Calculated properties

[PBEsol] tantalum monoboride (No. 225), neutral boron vacancy (VB), supercell of 32 atoms: avg. 1NN radial relaxation around the defect (+ outward, − inward) = 0.051 Å, maximum host-atom displacement = 0.051 Å
[PBEsol] Sb₃AsSe₃ (No. 160), neutral antisite antimony on the selenium sublattice (SbSe), supercell of 28 atoms: avg. 1NN radial relaxation around the defect (+ outward, − inward) = 0.094 Å, maximum host-atom displacement = 0.302 Å
[PBEsol] ordered In₀.₅Ga₀.₅N (No. 160), neutral antisite indium on the gallium sublattice (InGa), supercell of 28 atoms: avg. 1NN radial relaxation around the defect (+ outward, − inward) = 0.162 Å, maximum host-atom displacement = 0.162 Å
[r2SCAN] Sr₂FeH₆ (No. 225), neutral iron vacancy (VFe), supercell of 36 atoms: avg. 1NN radial relaxation around the defect (+ outward, − inward) = 0.408 Å, maximum host-atom displacement = 0.408 Å
[PBE] Mo₆GaSb (No. 200), neutral antisite molybdenum on the gallium sublattice (MoGa), supercell of 32 atoms: avg. 1NN radial relaxation around the defect (+ outward, − inward) = 0.009 Å, maximum host-atom displacement = 0.025 Å
[PBE] NaCuAs (No. 194), neutral sodium vacancy (VNa), supercell of 24 atoms: avg. 1NN radial relaxation around the defect (+ outward, − inward) = -0.010 Å, maximum host-atom displacement = 0.032 Å
[r2SCAN] MgCdZnO3 (P3m1), neutral O vacancy (next to 3 Mg and 1 Zn), 36-atom cell: avg. 1NN radial relaxation around the defect (+ outward, − inward) = -0.054 Å, maximum host-atom displacement = 0.341 Å
[PBE] InAlAsSb (Pmm2), neutral In vacancy, 32-atom cell: avg. 1NN radial relaxation around the defect (+ outward, − inward) = -0.364 Å, maximum host-atom displacement = 0.536 Å
[rev-vdW-DF2] Mo4SeTe7 (Pm), neutral Mo vacancy (site 1 of 4), 24-atom cell: avg. 1NN radial relaxation around the defect (+ outward, − inward) = -0.048 Å, maximum host-atom displacement = 0.429 Å
[PBEsol] Ba₂ZrSnO₆ (No. 225), neutral zirconium vacancy (VZr), supercell of 40 atoms: avg. 1NN radial relaxation around the defect (+ outward, − inward) = 0.074 Å, maximum host-atom displacement = 0.158 Å
[PBEsol] Al₂AsPO₈ (No. 82), neutral oxygen vacancy (VO) (site 4 of 4), supercell of 24 atoms: avg. 1NN radial relaxation around the defect (+ outward, − inward) = -0.246 Å, maximum host-atom displacement = 0.583 Å
[r2SCAN] MgZn5O6 (P3m1), neutral Zn vacancy (site 5 of 5), 36-atom cell: avg. 1NN radial relaxation around the defect (+ outward, − inward) = 0.290 Å, maximum host-atom displacement = 0.323 Å
[PBE] ordered Mg₀.₅Zn₀.₅Al₂O₄ (No. 216), neutral aluminum vacancy (VAl), supercell of 28 atoms: avg. 1NN radial relaxation around the defect (+ outward, − inward) = 0.203 Å, maximum host-atom displacement = 0.233 Å
[PBEsol] In₂Ga₃AlP₆ (No. 156), neutral gallium vacancy (VGa) (site 2 of 3), supercell of 36 atoms: avg. 1NN radial relaxation around the defect (+ outward, − inward) = -0.082 Å, maximum host-atom displacement = 0.203 Å
[PBE] sodium peroxide (No. 189), neutral sodium vacancy (VNa) (site 1 of 2), supercell of 36 atoms: avg. 1NN radial relaxation around the defect (+ outward, − inward) = 0.106 Å, maximum host-atom displacement = 0.182 Å
[r2SCAN] aluminum, neutral lattice vacancy (VAl), supercell of 36 atoms: avg. 1NN radial relaxation around the defect (+ outward, − inward) = -0.048 Å, maximum host-atom displacement = 0.048 Å